| crystal | space group | case | method | remark | result |
|---|---|---|---|---|---|
| amorphous SiO2 slab with 2.1 –OSiMe3/nm² and 2.1 OH/nm² on its surface | - | surface Si atom (bonded to O and 2 C, and to O of the adsorbate; 1.7 Å below the adsorbate-free surface's top heavy atom) beside reacted butanal (turned into C5H11O (with CH3 from the slab, on Si)), coverage 0.69 per nm² | HSE06 ΔSCF on r2SCAN+rVV10 geometries | its lab check passed, but had no case like this; one small patch, and a learned potential made the glass; the surface is metastable, as it has a lower form; other products may be lower | binding energy E_b of the silicon 2p3/2 level with respect to the vacuum level of the surface without adsorbates (calibrated to one measured line) 106.21 eV; Si 2p3/2 CLS relative to the substrate component -2.21 eV |
| monoclinic hafnium dioxide | P21/c | tungsten dopant on a hafnium site paired with an oxygen-site vacancy (W_Hf–V_O), charge -2, spin 1, on the O site with 3 Hf at a mean 2.08 Å, about C1 symmetry, nucleus: Hf with 7 O at 2.04 to 2.25 Å, 3.83 Å from the atom with the most spin | PBEsol on HSE06 geometries | hardly checked against measurements for such a metal; the ground state is unsure; the isotropic part lacks core polarization | isotropic component of the ¹⁷⁷Hf hyperfine tensor 7.63 MHz; ¹⁷⁷Hf dipolar HFC A_dip (A∥ = A_iso + 2A_dip) -0.31 MHz |
| corundum (aluminium oxide) | - | silicon dopant on an aluminum site (Si_Al), net spin 1 μB at charge 0 and 0 μB at charge -1, in a metastable form at charge -1 | HISS | one charge is never the lowest (negative U); such values missed their lab check | emission FWHM at 0 K for hole capture in charge state -1 0.89 eV |
| amorphous In-Ga-Zn-O (In:Ga:Zn = 1:1:2) | - | O atom (bonded to 1 Ga and 2 Zn at 1.82 to 1.93 Å), defect-free, quenched sample 7 | LAK on r2SCAN geometries | such values missed their lab check; a learned potential made the glass | ¹⁷O QCC (C_Q) 4.79 MHz |
| reaction Ti(CH3CH(CH3)O)4* + H* → Ti(CH3CH(CH3)O)3* + CH3CH(CH3)OH* on Si/Ti-terminated C54-TiSi2(131) (axes a < b < c) | - | - | harmonic transition-state theory on optB88-vdW//rev-vdW-DF2 | the same calculation in rev-vdW-DF2 missed its lab check on barriers; the saddle is only one stage's, and another may be higher; DFT didn't follow the whole path | 200 °C forward rate constant per site at unit coverages, log10(k/s⁻¹) -2.7; 300 °C forward rate constant per site at unit coverages, log10(k/s⁻¹) 0.1; 400 °C forward rate constant per site at unit coverages, log10(k/s⁻¹) 2.0; log10(k_rev/s⁻¹) at 300 °C, per site at unit coverages -5.4 |
| bixbyite-structure In2O3(111) surface hydroxylated with 3.4 bridge-bonded OH per nm² | - | reaction O-H* + Sn(tBu)(NMe2)3 → O-Sn(tBu)(NMe2)2* + HNMe2 (first ligand exchange), 1.78 nm² cell | rev-vdW-DF2//r2SCAN+rVV10 | r2SCAN+rVV10 missed its lab check on barriers | activation barrier relative to the adsorbed state -0.12 eV; apparent activation energy (TS relative to the separated reactants) -1.39 eV; energy barrier of the reverse surface reaction, from adsorbed products 0.15 eV |
| indium gallium oxide (amorphous, 3 In per 1 Ga) | - | O atom (bonded to 3 In and 1 Ga; 3.03 Å from the defect) at an O vacancy (charge +2; the missing O was bonded to 2 In and 1 Ga; nearest metals Ga at 2.3 Å, In at 2.5 Å, In at 2.5 Å, Ga at 2.6 Å and In at 2.9 Å) | r²SCAN | not checked against measurements; a learned potential made the glass; without the cell's charged background, about 0.2 eV higher per unit of positive charge; with the core hole its sign may differ | initial-state O 1s core-level binding energy shift relative to the O average in the defect-free film 0.77 eV; initial-state O 1s core-level shift (CLS) from the same atom's binding energy in the pristine structure 0.04 eV |
| GaF3(01-12) (5-fold-coordinated site) | - | reaction Ga* + 3 F* + 2 NH3(g) → Ga vacancy + GaF(NH2)2(g) + 2 HF(g) at a top Ga atom (originally bonded to 5 F), 2.01 nm² cell | RPBE//r2SCAN+rVV10 | r2SCAN+rVV10 missed its lab check on which materials etch | overall ΔE per removed atom 3.08 eV |